compound & system & theory & remark & infrared band strength per cell for out-of-plane polarisation [km/mol] \\
\hline
Si(110) covered with hydrogen except at the reacting site & band of the Si-H stretch of SiH bonded to Ge and two Si (one mode per cell) at the reacting site after the step SiH2Cl2(g) → SiH2Cl* + Cl* (at two bonded surface atoms (bare Si and bare Ge)), 1.3 nm² per periodic cell & r2SCAN+rVV10 & not checked against measurements; the product may have lower forms & 4.7 \\
β-phase Si$_{3}$N$_{4}$ (0001) surface with areal densities of 6.0 NH$_{2}$/nm² and 6.0 NH/nm² & band of the antisymmetric N-H stretch of weakly hydrogen-bonded NH2 bonded to Hf and Si (one mode per cell) at the reacting site before the step N-HfCl3* + N2H4 → N-HfCl2(NHNH2)* + HCl (earlier: HfCl4 binds at N-H and loses Cl as HCl), 1.5 nm² per periodic cell & rev-vdW-DF2 & not checked against measurements & 11 \\
α-cristobalite SiO$_{2}$(101) with a single-silanol density of 4.9 nm⁻² & band of the Zn-O stretch of OH bonded to Zn (mixed with the Zn-O stretch of O bonded to Si and Zn; one mode per cell) at the reacting site before the step Zn-O-H* + HfCl4 → Zn-O-HfCl3* + HCl (earlier: ZnMe2 binds at O-H and loses Me as CH4, then H2O replaces the grafted group's Me with OH, releasing CH4), 1.6 nm² per periodic cell & DFT (PBEsol) & not checked against measurements; less sure, as it couples to atoms that were held & 0.1 \\
hydroxylated (-111) face of monoclinic-phase HfO$_{2}$ with singly coordinated OH at 2.3 nm⁻² and bridging OH at 2.3 nm⁻² & band of the C-C stretch of CH3 bonded to C (mixed with the rock of CH3 bonded to C; bend of CH bonded to two C and Ru; the lower in wavenumber of 2 such; one mode per cell) at the reacting site after the step O-H* + Ru(EtCp)(dmpd) → O-Ru(EtCp)* + Hdmpd (dmpd = 2,4-dimethylpentadienyl), 1.3 nm² per periodic cell & r2SCAN+rVV10 & not checked against measurements; the product may have lower forms & 0.0 \\
amorphous InGaZnO$_{4}$ surface model (OH coverage = 6.9 nm⁻²) & band of the torsion of OH bonded to Si (one mode per cell) at the reacting site after the step O-Si(SiCl3)Cl2* + H2O → O-Si(SiCl3)Cl(OH)* + HCl (earlier: Si2Cl6 binds at O-H and loses Cl as HCl; SiCl3 = trichlorosilyl), 1.2 nm² per periodic cell & DFT (PBEsol) & not checked against measurements; one small patch, and a learned potential made the glass; another conformer than in r2SCAN+rVV10; the product may have lower forms & 2.4 \\
pristine Ru(0001) & band of the bend of SiH bonded to three Ru (mixed with the antisymmetric stretch of H bonded to Ru and Si; symmetric stretch of H bonded to Ru and Si; the highest in wavenumber of 3 such; one mode per cell) at the reacting site before the step Cl* + SiH3* → SiH3Cl (earlier: SiH3Cl dissociates at its bond to Cl), 1.0 nm² per periodic cell & DFT (PBEsol) & not checked against measurements & 1.8 \\